With r²SCAN, we obtain for a (010) slab of orthorhombic ZnTiO3 (zinc metatitanate) (space group Cmc21) (13.7-Å-thick slab) an ionization potential (IP) of 6.45 eV.

Calculations on a triclinic BaVSn2F8(010) slab (space group P-1) (11.0-Å-thick slab) with GGA-PBEsol yield an ionization potential (IP) of 2.84 eV.

With r2SCAN+SOC, we obtain for a tetragonal Li4UO5(110) slab (space group I4/m) (14.2-Å-thick slab) an electron affinity (EA) of 3.36 eV.

With PBEsol+D3(BJ), we obtain for the (100) surface of NaBeP (space group P4/nmm) (13.1 Å film) an electron affinity (EA) of 2.36 eV.

With MS0, we obtain for a monoclinic Al5As3Sb2(010) slab (space group Cm) (6.2-Å-thick slab) (remark: doubtful: it includes the strain energy of another functional's geometry) a γ_surf of 0.81 J m⁻².

With HSE, we obtain for the (100) surface of Cs2AuBr7 (space group I4/mmm) (8.0 Å film) an ionization potential (IP) of 7.10 eV.

With r2SCAN+rVV10, we obtain for a Ga atom occupying a Zn lattice site in orthorhombic SrMgZn2F8 (space group Cmmm) (sublattice concentration 1/8) (remark: doubtful: it includes the strain energy of another functional's geometry) a ΔE_sub of 1.64 eV.

With DFT-LDA, we obtain for a neutral Te vacancy (site 3 of 5) in monoclinic In2Sb2SeTe5 (space group Cm) (cell size N_atoms = 30) a density of electronic states g(E) within roughly 0.4 eV on either side of the Fermi level of 0.216 states/eV per atom.

Calculations on a tetragonal FePt2Zn(110) slab (space group P4/mmm) (9.8-Å-thick slab) with r²SCAN yield a density of electronic states g(E) within roughly 0.2 eV on either side of the Fermi level of 0.523 states/eV per atom, a spin polarization around the Fermi energy of -48.97 % and a maximum site-projected spin moment of 3.451 μB.

With GGA-PBEsol, we obtain for a Pb atom occupying an In lattice site (site 2 of 3) in hexagonal Ni6AuIn4Bi (space group P-6m2) (sublattice concentration 1/12) a density of electronic states g(E) within roughly 0.4 eV on either side of the Fermi level of 0.557 states/eV per atom.

With DFT-LDA, we obtain for a 2D sheet of tetragonal PuOI (space group P4/nmm) (thickness 1 layer) a net magnetization of 1.67 μB/atom.

With HSE, we obtain for a monoclinic Pb3Se2Te(110) slab (space group P2/m) (3.8-Å-thick slab) a calculated band gap of 0.81 eV.